Computed values

DFT-r2SCAN predicts that Au at the Nb position in ferroelectric lithium niobate (remark: this charge state isn't settled) has a distance between Au and its nearest neighbor O in the +1 charge state of 1.97 Å and an Au dopant offset from the lattice site at q = +1 of 0.16 Å.